DFT results

At the r2SCAN on HSE06 geometries level, La on Zr's site next to Sc on Zr's site in monoclinic ZrO2 (P21/c) (charge -1, spin 1/2, about C1 symmetry, nucleus: O with 1 O at 2.12 Å, 3 Zr at 2.18 to 2.21 Å and 1 Sc at 2.66 Å, 2.12 Å from the atom with the most spin) (remark: this charge is never the stable one) shows a ¹⁷O NQCC of -6.62 MHz and an atomic spin population (Voronoi partitioning) of 0.453 electrons.
At the DD-PBE0 on HSE06 geometries level, an indium–hydrogen defect pair (In_{Hf}–H_{i}) in monoclinic HfO2 (charge -1, spin 1/2, about C1 symmetry, nucleus: O with 4 Hf at 2.12 to 2.28 Å, 2.14 Å from the atom with the most spin) (remark: this charge is never the stable one; the sign means little, as η is near 1) shows a ¹⁷O NQCC of -0.36 MHz.